Calculated properties

Within HSE06 ΔSCF on r2SCAN+rVV10 geometries, a surface Al atom (bonded to 3 N and F; 1.8 Å below the adsorbate-free surface's top heavy atom) beside intact adsorbed WF6 on AlN(0001) slab with three F adatoms per four first-layer Al atoms (adsorbed at an areal density of 1.00/nm²) (remark: its lab check passed, but had no case like this; the slab has an unscreened polarization field; the slab's own field lowers the top's lines by roughly 0.55 eV against the substrate's; its calibration, in a metal, may not carry over; a bond of the surface opens) is found to have an Al 2p3/2 core-level binding energy (CLBE, from the surface's pre-adsorption vacuum level, aligned to one measured peak) of 80.99 eV.